At the r2SCAN on r2SCAN+rVV10 geometries level, a surface Al atom (bonded to 3 N, and to Co of the adsorbate; 0.1 Å above the adsorbate-free surface's top heavy atom) beside reacted dicobalt hexacarbonyl tert-butylacetylene (rearranged) on AlN(10-10) (clean surface) (coverage 0.59 per nm²) (remark: other products may be lower) shows an Al Bader charge (ground state) of 2.33 e and a Bader charge of Al with the core hole (hole charge included) of 2.20 e.